According to HSE06 hybrid DFT, the tetragonal MnPd8 (110) surface (I4/mmm, #139) (11.6 Å film) (remark: doubtful) has an electron work function of 4.9 eV.
At the HSE06 hybrid DFT level, the orthorhombic LaPd2Au (001) surface (Pmma, #51) (13.7 Å film) shows an electron work function of 3.8 eV.
According to GGA-PBEsol, the rhombohedral MoPd2 (0001) surface (R-3m, #166) (20.2 Å film) has an electron work function of 4.3 eV.
At the DFT-LDA level, the tetragonal MgLaGa2Al (100) surface (I-4m2, #119) (6.5 Å film) shows an electron work function of 4.2 eV.
According to r²SCAN+SOC, the cubic La2RuPd (110) surface (Fm-3m, #225) (12.6 Å film) has an electron work function of 3.0 eV.
At the BEEF-vdW level, the tetragonal Fe2CoB2 (101) surface (P4/mbm, #127) (3.8 Å film) shows an electron work function of 4.8 eV.
According to HSE06 hybrid DFT, Y substituting for Zr in a sheet of ZrPtSSe3 (1 in 6) (remark: doubtful) has an electron work function of 5.8 eV.
According to DFT-LDA, a (100)-oriented film of Nb3W4Mo4 (about 14 Å thick (on the ordered crystal's own axes)) has an electron work function of 4.6 eV.
At the HSE06 hybrid DFT level, a (110)-oriented film of ScHfZn2 (about 9 Å thick, with Y for the outermost Hf) shows an electron work function of 3.5 eV.
At the r²SCAN+SOC level, the (010) surface of MoPd5 (Cmmm) (17.4 Å film) shows an electron work function of 4.5 eV.
At the v2-sregTM level, the monoclinic Mg2Y6C (001) surface (C2/m, #12) (22.7 Å film) shows an electron work function of 3.8 eV.
At the HISS level, a (001)-oriented film of Y5InTe4 (about 9 Å thick (on the ordered crystal's own axes), with Tl for the outermost In) shows an electron work function of 3.1 eV.